First-principles data

* L12 LaTl3 (space group Pm-3m): r²SCAN theoretical density 10.88 g/cc, energy relative to competing phases -61 meV/atom, energy of cohesion 2.97 eV/atom, electronic density of states at the Fermi level N(E_F) 0.57 per eV per atom
* Li3FePtO5 (space group C2/m): r2SCAN+U magnetic moment 0.00 μB/atom
* LiAlVO4 (space group Imma): r²SCAN V/N 9.5 A^3/atom
* Ti2OTe2 (space group I4/mmm): r²SCAN V/N 23.5 A^3/atom
* RbTeBr5 (space group C2): r2SCAN+rVV10 heat of formation -0.84 eV/atom
* MnSnO3(OH) (space group Cc): r2SCANh r2SCANh band gap 2.17 eV
* TlOCl (space group P4/nmm): optB86b-vdW V/N 17.4 A^3/atom
* LaThTaO6 (space group C2): r²SCAN V/N 14.2 A^3/atom